Computed values

AsGa (F-43m, cubic), uniaxial tension along [111] superimposed on a constant hydrostatic pressure of 8 GPa, other stress components relaxed, stress and strain relative to the hydrostatic state by r²SCAN => shortest Ga-As distance (among the unstrained crystal's neighbours, at the highest stress) 2.41 Å, longest Ga-As distance (among the unstrained crystal's neighbours, at the highest stress) 2.83 Å